Computed values

Q: What does SevenNet-l3i5 (machine-learned potential) give for PbSr₄O₅ (I4/mmm, #139)?
A: The stiffness matrix element C44 is 43.66 GPa, the ν_H is 0.250, the longitudinal sound speed in the polycrystalline material is 4.927 km s⁻¹, the isotropic aggregate V_S is 2.844 km s⁻¹ and the Debye temperature from elastic constants is 360.3 K.

Q: What does r2SCAN give for GdSiO (R3̄m, #166)?
A: The volume per atom is 17.8 Å³/atom.

Task: estimate the PET-MAD-S 1.6 (machine-learned potential) result for Hg2Zn3S4Se (I-4m2) (remark: without LO-TO splitting).
Answer: ω_max(Γ) 299 cm-1

Q: What does r²SCAN+rVV10 give for C₆H₈O₄ (P1̄, #2)?
A: The calculated E_gap is 3.42 eV.

Q: What does LDA give for Y₂Ba₂O₅ (P2₁/c, #14) (constrained to the Ba₂Bi₂O₅ lattice) (remark: doubtful: a control may not isolate what it is meant to, or may not be quite as described)?
A: The calculated minimum direct band gap is 2.978 eV.

In experiments on unstrained Mg2SiO4 (forsterite, Pnma), the band gap is 8.7 eV (300 K, normal-incidence specular reflectance).
Q: What does r²SCANh give for dimagnesium silicate (P3̄m1, #164) (-2.4% isotropic strain within the (0001) plane)?
A: The calculated E_gap is 6.73 eV.

Experiment gives HgBa2S3 (Pnma) a density of 5.65 g/cm³ (orthorhombic, X-ray density).
Q: What does HSE06 give for HgBa₂S₃ (Pnma, #62)?
A: The crystal density is 5.537 g cm⁻³, the average nearest-neighbor distance is 2.756 angstrom, the lattice parameter a is 12.16 angstrom, the cell length b is 4.353 angstrom, the length of lattice vector c is 12.95 angstrom and the average Hg-site bond length (4 nearest neighbors) is 2.559 angstrom.

Task: estimate the r2SCAN result for ordered Hf₀.₂Zr₀.₈N (I4/mmm, #139) (+2.25% isotropic strain within the (110) plane).
Answer: volume per atom 12.4 Å³/atom

Q: What does PBEsol give for Os₂BC₃ (Fmm2, #42)?
A: The heat of formation is 0.55 eV atom⁻¹.

Task: estimate the r²SCAN+rVV10 result for Mo₂TiWS₈ (Imm2, #44).
Answer: average DOS within approximately ±0.4 eV of the Fermi level 0.255 states/eV per atom

Task: estimate the PBEsol result for Zn4SnTe5 (Imm2) (remark: doubtful).
Answer: hole conductivity effective mass (directional harmonic mean) 0.462 m0

Task: estimate the r2SCAN result for GaAuLaCa (P4̄3m, #215).
Answer: heat of formation -0.69 eV atom⁻¹

Q: What does r2SCAN give for Sc₅PSe₄ (I4/m, #87) (at 4 gigapascals)?
A: The average DOS within approximately ±0.2 eV of the Fermi level is 0.463 states/eV per atom.

Task: estimate the PBEsol result for Al₄BaO₇ (C2/c, #15).
Answer: volume per atom 13.8 Å³/atom

Q: What does MACE-MPA-0 (machine-learned potential) give for Y2VNiO6 (R-3)?
A: The stiffness matrix element C11 is 260.6 GPa, the stiffness matrix element C12 is 180.6 GPa, the stiffness matrix element C13 is 70.66 GPa, the stiffness matrix element C33 is 161.2 GPa and the stiffness matrix element C44 is 31.29 GPa.

Q: What does HSE06+D3 give for C₇H₈Cl₂O₄ (C2, #5) (at 2 gigapascals)?
A: The calculated E_gap is 5.23 eV.